As$_4$HfNi$_3$PdZr$_2$ in Pm, monoclinic | BEEF-vdW (remark: doubtful: it includes the strain energy of another functional's geometry) | formation energy -0.74 eV per atom
AlNdSi$_2$ in P$\bar{3}$m1, trigonal, (0001) in-plane biaxial strain of +1.6% | GGA-PBEsol | volume 20.4 Å³ per atom
FeGaMnV in P4$_2$22, tetragonal | SevenNet-0 (machine-learned potential) | formation energy -0.29 eV per atom
Mg$_7$Sn in P$\bar{6}$m2, hexagonal | WC | volume 22.6 Å³ per atom
AgSe$_2$Y in R$\bar{3}$m, rhombohedral | LAK (remark: doubtful) | hole mass (harmonic mean over directions) 0.386 m_e
Ba$_8$Cu$_3$Pd$_3$Zn$_2$ in P1, triclinic | HSE | calculated band gap 0.00 eV
half-Heusler PbPdZr | r²SCAN | bulk modulus 119 GPa
B$_3$Ir$_2$ in P6$_3$/mmc, hexagonal | HSE03 (remark: without LO-TO splitting) | highest zone-center phonon frequency 684 cm⁻¹
ordered NaIn$_{0.5}$Al$_{0.5}$Te$_2$ in I$\bar{4}$, tetragonal | WC | elastic Debye temperature 123.4 K
Al$_2$Ca$_2$S$_5$ in P$\bar{3}$m1, trigonal | rSCAN (remark: doubtful: it includes the strain energy of another functional's geometry) | formation energy -1.74 eV per atom
Au$_3$Mg$_4$Ru in P4/mmm, tetragonal | PET-OMat-S (machine-learned potential) | volume 17.3 Å³ per atom
C$_{10}$H$_{10}$Cl$_2$CdN$_6$O$_2$ in P$\bar{1}$, triclinic | rVV10 (remark: doubtful) | mean electron effective mass 4.20 electron masses
Fe4Cd3Ge in P4/mmm | HSE (remark: doubtful: it relaxed to a cell whose proportions differ from the given one's by over 8%) | density of states within about 0.2 eV of the Fermi level 0.348 states/eV per atom | spin polarisation near the Fermi level -27.78 % | largest spin moment on one atom 3.310 μB
C$_8$H$_7$BrS$_2$ in P$\bar{1}$, triclinic | HSE06+D3 | volume 12.7 Å³ per atom
C$_9$H$_3$I$_2$NO$_2$S in C2/c, monoclinic | r2SCAN+D4 | formation energy -0.06 eV per atom
C$_{18}$H$_{10}$O$_2$ in P2$_1$/c, monoclinic | HSE06+D3(BJ) | lowest optical phonon at the zone centre (negative if imaginary) 25.92 cm⁻¹
Cl$_2$CrF$_2$K in P4/mmm, tetragonal, in the KTiF$_2$Cl$_2$ lattice | HSE | calculated band gap 3.31 eV
YInSe3 in R3m | r2SCAN+D3(BJ) | lattice constant a 4.138 Å | lattice constant c 28.94 Å | density 5.113 g/cm³ | mean distance to the nearest neighbour 2.652 Å
Au$_2$Sb$_3$ in P6$_3$/mmc, hexagonal | r²SCAN | calculated band gap 0.00 eV
Ba3SrFe2O9 in P-3m1 | HSE | calculated smallest direct gap 2.424 eV | largest spin moment on one atom 2.710 μB
bronze-phase O$_2$Ti, uniaxial [100] strain of -0.5% | GFN1-xTB (tight binding) (remark: doubtful) | mean electron effective mass 2.42 electron masses [expt.: unstrained O2Ti (anatase, I41/amd): electron mass 1 m_e (approximate)]
GaLiTe$_2$ in I4/mcm, tetragonal | r²SCAN | density 5.068 g/cm³ | mean distance to the nearest neighbour 2.829 Å | lattice constant a 8.024 Å | lattice constant c 6.755 Å | mean distance from the Li site to its 10 nearest neighbours 3.393 Å
AlCu$_7$ in I4/mmm, tetragonal | r²SCAN | density 8.326 g/cm³ | mean distance to the nearest neighbour 2.531 Å | lattice constant a 3.615 Å | lattice constant c 14.40 Å | mean distance from the Cu site to its 12 nearest neighbours 2.551 Å
Zr3Pt2NiSi3 in Imm2 | vdW-DF-cx (remark: doubtful: it includes the strain energy of another functional's geometry) | formation energy -0.95 eV per atom